Calculated properties

| compound | symmetry | case | functional | remark | result |
|---|---|---|---|---|---|
| solid W(iPr-amd)(C5Me5)(C3H9NSi) (C3H9NSi has SMILES C[Si](C)(C)[N-2]) | - | molecular crystal, space group P21/c, Z = 8 in the primitive cell | PBE0-D4//rev-vdW-DF2 | the same calculation in rev-vdW-DF2 missed its lab check on differences between like compounds | ΔE_sub (static, no vibrations) 116.8 kJ mol⁻¹; latent heat of sublimation at 298 K, estimated by subtracting 2RT from the static energy 111.9 kJ mol⁻¹; D4 London dispersion contribution to the sublimation energy (no vibrations) 134.0 kJ mol⁻¹ |
| amorphous Ta2O5 | - | reaction Ta-O + H2S → Ta-SH + H-O of one molecule with one Ta-O bond, at one 2.02 Å bond picked as typical, with the attacked Ta bonded to 6 O, and the leaving O to 2 Ta at an angle of 167° to the bond | PBE0-D3(BJ) on r2SCAN+rVV10 geometries | barely checked against measurements; a learned potential made the glass; probably about 0.2 eV too low, to judge by coupled cluster on molecules; the search is unsure in glasses with a metal; the attacked bond doesn't fully break | TS energy (relative to the isolated molecule and bare glass) 2.51 eV |
| diffusion of the pair of substitutional Ta and a vacancy on Si sites along the (211) twin boundary in C11b WSi2 | - | - | RPBE | not checked against measurements | Em along [1-20] 3.22 eV; Em along [21-5] 3.61 eV; lowest-direction migration energy relative to bulk 1.90 eV |
| Ga-Zn-O in the amorphous phase (Ga:Zn at. ratio 1:2) | - | O atom (neighbours Ga at 1.83 Å (which has 4 O), Ga at 1.99 Å (5 O), Zn at 2.05 Å (4 O), Zn at 2.43 Å (5 O)), non-defective cell, melt-quench realization 6, spectrum broadened by 1 eV, photon energies calibrated using the experimental ZnO peak | r2SCAN with a full core hole | such values missed their lab check; a learned potential made the glass | O K-edge XANES onset energy at σ = 0.25 Mb 532.08 eV; O K-edge XAS intensity-weighted average energy (IWAE, 528–548 eV) 538.65 eV; O K-edge XANES peak energy (peak 1 of 2) 535.4 eV; hν at the 2nd of 2 O K-edge absorption maxima 542.2 eV |
| SiO2 film on the Si(001) substrate | - | O atom (bonded to 2 Si at 1.61 to 1.62 Å with an angle of 132°; 4.5 Å from the defect's centre; 0.5 Å into the amorphous SiO2 from the interface) at In on Si's site with added H (charge 0; 3.2 Å into the Si from the interface) in a stack | r2SCAN ΔSCF on HSE06 geometries | atoms' shifts narrowly missed their lab check; one small model of the interface | ΔEB(O 1s) referenced to the average line position inside the a-SiO2 layer without the defect -0.87 eV |
| Pd_2 on F-terminated TiN(111), F filling every site of the next N layer | - | lowest-energy flat-lying configuration | r2SCAN+rVV10 | an idealized termination | shortest Pd-Pd internuclear distance in the cluster 2.45 Å; shortest bond length to surface F 2.53 Å; net Bader charge of the cluster 0.12 e; net Hirshfeld spin moment of the cluster 1.8 Bohr magnetons; cluster adhesion energy referenced to the unrelaxed gas-phase cluster in its supported shape (positive means bound) 0.49 eV |
| hydroxylated β-Ga2O3(010), with 5.8 terminal OH and 5.8 bridging OH per nm² | - | reaction O-H* + In(acac)3 → O-In(acac)2* + Hacac (first ligand exchange), 1.37 nm² cell | RPBE//r2SCAN+rVV10 | r2SCAN+rVV10 missed its lab check on barriers; crowded by its periodic images; the saddle may be that of another motion | Ea (relative to the adsorbed state) 0.67 eV; ΔETS with reactants at infinite separation as reference 2.09 eV; reverse barrier (from the adsorbed state) 0.38 eV |
| amorphous Ga-Zn oxide (Ga:Zn = 2:1) | - | O atom (neighbours Ga at 1.81 Å (which has 4 O), Ga at 1.87 Å (4 O), Ga at 1.95 Å (5 O); 3.78 Å from the defect) at an O vacancy holding one H (charge -1; as H on metal; the missing O was bonded to 2 Ga and 1 Zn; nearest metals Zn at 1.8 Å, Ga at 1.8 Å, Ga at 2.4 Å, Ga at 3.0 Å and Ga at 3.2 Å) | LAK on r2SCAN geometries | such values missed their lab check; a learned potential made the glass; it may ionize in a larger cell; metals trap two of the electrons | C_Q(¹⁷O) 4.35 MHz; EFG asymmetry parameter η 0.69 |
| Cu(CN)(H2O)3(aq) + CN⁻ = Cu(CN)2(H2O)2⁻ + H2O | - | ligand, in any protonation state: cyanide | r2SCAN-D4/SMD//B3LYP-D4 with 12 explicit outer waters | the same calculation in ωB97M-V/SMD missed its lab check; the method's mean absolute error on like measurements is 2.9 log units | log K for binding at 25 °C 13.4 |
| HfZrO4 | Pc | complex of La substituting for Hf and Y substituting for Zr, polar orthorhombic phase, Hf and Zr in alternate (001) planes, charge -1, spin 1/2, about C1 symmetry, nucleus: Zr with 7 O at 2.04 to 2.22 Å, 3.19 Å from the atom with the most spin | r2SCAN on HSE06 geometries | this charge is never the stable one; the defect's images may have set the spin's place; the isotropic part lacks core polarization; in a test radical the isotropic part was over 25% off the all-electron value | ⁹¹Zr anisotropic hyperfine coupling constant b (A∥ = a + 2b) -0.35 MHz |
| α-cristobalite SiO2(101) with 4.9 single silanols per nm² | - | band of the Si-O stretch of OH bonded to Hf and Si (one mode per cell) at the reacting site before the step O-Hf(OMe)3* → O-HfH(OMe)2* + H2C=O (earlier: Hf(OMe)4 monomer binds at O-H and loses OMe as MeOH), 1.6 nm² cell | rev-vdW-DF2 | such values missed their lab check in r2SCAN+rVV10 | ω_harm 821 cm^-1 |
| isolated bismuth adatom on Ru(0001) at full hydrogen coverage of the fcc hollows | - | - | r2SCAN+rVV10 | this method missed its lab check on metal adatoms | adsorption energy referenced to the isolated gas-phase atom (negative if bound) -2.972 eV |